First-principles data

| formula | space group | case | functional | remark | direction-averaged hole mass m_h (harmonic mean) [m_e] |
|---|---|---|---|---|---|
| Pb2AsTaO6 | Amm2 | - | DFT (LDA) | - | 0.343 |
| Ba3SrMo4O16 | #1 | - | DFT (PBEsol) | - | 3.198 |
| Sc2YInO6 | R3 | +1.5% biaxial strain in the (0001) plane, other dimensions held | GLLB-SC | doubtful | 3.719 |
| Ge11Si | P3m1 | - | r2SCAN+D3(BJ) | - | 0.077 |